According to harmonic transition-state theory on rev-vdW-DF2, the reaction Rh(CH2CHCHCH2)(Cp)* → Rh(CH2CHCHCH2)* + (Cp)* on Rh(211) precovered with 7.3 CO per nm² (surface cell area 1.78 nm²) (remark: this method missed its lab check on clean surfaces' barriers; DFT didn't follow the whole path; may be too fast, as any rise to the separated fragments isn't counted) has a log10 k_fwd (s⁻¹) at 200 °C of -5.0, a log10 k_fwd (s⁻¹) at 300 °C of -1.9, a log10 k_fwd (s⁻¹) at 400 °C of 0.4 and a log10 of the reactive sticking coefficient at 300 °C, neglecting site blocking by the layer of 0.0.
At the harmonic transition-state theory on RPBE//rev-vdW-DF2 level, the reaction Ir(MeCp)(chd)* → Ir(chd)* + (MeCp)* on Ir(111) precovered with 5.6 CO per nm² (1.61 nm² cell, chd: 1,3-cyclohexadiene) (remark: includes a transfer of charge that depends on the cell, and is probably overstated; DFT didn't follow the whole path; the reactant is unbound in this method, so this means little) shows a log10 k_fwd (s⁻¹) at 200 °C of -5.1, a log10 k_fwd (s⁻¹) at 300 °C of -2.1 and a log10 k_fwd (s⁻¹) at 400 °C of 0.1.
At the harmonic transition-state theory on rev-vdW-DF2 level, the Ru(0001) surface step N2H4(a) → NH2NH(a) + H(a) (1.9 MeCp/nm² preadsorbed) (surface cell area 1.59 nm²) (remark: this method missed its lab check on clean surfaces' barriers) shows a log10 k_fwd (s⁻¹) at 200 °C of 8.0, a log10 k_fwd (s⁻¹) at 300 °C of 8.8, a log10 k_fwd (s⁻¹) at 400 °C of 9.4 and a base-10 logarithm of the per-site reverse rate constant in s⁻¹ at 300 °C and unit coverages of 0.3.